Computed values

formula & space group & theory & result \\
\hline
Ba-Cu-Zn compound BaCuZn & #194 & r2SCAN & distance between the nearest copper and zinc atoms 2.58 angstrom; distance between the nearest barium and zinc atoms 3.45 angstrom \\
C12H22N6O10 & #2 & r2SCAN+rVV10 & avg. Bader vol. (C) 8.3 Å3; avg. Bader vol. (H) 4.2 Å3; avg. Bader vol. (O) 15.2 Å3; avg. Bader vol. (N) 14.0 Å3 \\
zinc gold fluoride (ZnAuF6) & #148 & r2SCAN & EFG V_zz (Zn) -6.92 ×10²¹ V/m²; η_Q(Zn) 0.20; abs(C_Q) for Zn 20.4 MHz; maximum zinc nuclear quadrupole resonance (NQR) frequency 6.08 MHz; EFG V_zz (F) 25.1 ×10²¹ V/m²; η_Q(F) 0.16 \\
CsNaVSe3 & Cmcm & r2SCAN+rVV10 shifted to the HSE06 gap & calculated onset energy in excess of the band gap E_g 0.02 eV; photon energy at which the direct absorption coefficient reaches 10 μm⁻¹ 1.61 eV; 589 nm absorption coefficient due to k-conserving transitions 13 per μm; photovoltaic efficiency limit of a 0.5 μm film from direct optical transitions 31.3 % \\
YTa2N4 & Cmcm & r2SCAN & single-crystal elastic constant C11 527 GPa; single-crystal elastic constant C12 162 GPa; single-crystal elastic constant C13 136 GPa; single-crystal elastic constant C22 478 GPa; single-crystal elastic constant C23 190 GPa; single-crystal elastic constant C33 434 GPa \\
Sr-Ir-In-Ga compound SrIrIn3Ga & #51 & r2SCAN & bulk modulus B 69 GPa \\
C9H9ClO3 & #4 & r2SCAN+rVV10 shifted to the HSE06 gap & long-wavelength index of refraction 1.71; optical permittivity ε_opt 2.93; index of refraction n for 589 nm light 1.74; double refraction at long wavelengths 0.251; birefringence at 589 nm 0.281; Abbe number V_d 29 \\
calcium mercury iodide (CaHgI4) & #10 & r2SCAN+rVV10 & DOS effective mass m*_DOS (holes) 1.8 m_0; effective density of states in the valence band at 300 K 6.2e+19 per cm³; splitting of the top two valence bands 0.04 eV \\
Ba-Pt-Zn-Al compound Ba2PtZn6Al & #166 & r2SCAN & G 19.2 GPa; modulus of elasticity 51.9 GPa; Poisson coefficient 0.35; crystal density 6.55 g/cm3; modulus of hydrostatic compression 58.4 GPa; universal anisotropic index 3.6 \\
Ba8Hf3Sb4O24 & #139 & r2SCAN & pressure derivative of the band gap 69.4 meV/GPa; calculated ∂E_g/∂(ln V) -9.76 eV; modulus of hydrostatic compression 141 GPa \\
nickel manganese telluride (NiMn2Te6) & #162 & r2SCAN+rVV10 & EFG V_zz (Ni) 0.93 ×10²¹ V/m²; η_Q(Ni) 0.00; abs(C_Q) for Ni 3.63 MHz; maximum nickel nuclear quadrupole resonance (NQR) frequency 1.82 MHz; EFG V_zz (Mn) 1.13 ×10²¹ V/m²; η_Q(Mn) 0.00 \\
barium zirconium tungsten nitride (BaZrWN4) & #11 & r2SCAN & m_e* 1.40 m_0 \\
Ta-W-Ru compound Ta6W3Ru & #11 & r2SCAN & atomic volume 16.8 Å^3/atom \\
Hf2NbFe5B2 & P4/mbm & r2SCAN & on-site magnetic moment m_Hf -0.05 Bohr magnetons; on-site magnetic moment m_Nb -0.04 Bohr magnetons \\
Ni-Rh-Ga compound Ni2RhGa & #123 & r2SCAN & unscreened free-carrier plasma energy ħω_p 5.24 eV; minimum Drude plasma frequency over polarization directions 4.58 eV; energy of the lowest-lying plasmon 16.81 eV; localized surface plasmon resonance quality factor −ε_1/ε_2 at 633 nm 0.09; solar absorptance α_s (opaque) 36 %; daylight transmittance of a 10 nm film 19 % \\
C33H24N4 & #1 & r2SCAN+rVV10 & avg. Bader vol. (C) 10.2 Å3; avg. Bader vol. (H) 6.6 Å3; avg. Bader vol. (N) 16.4 Å3 \\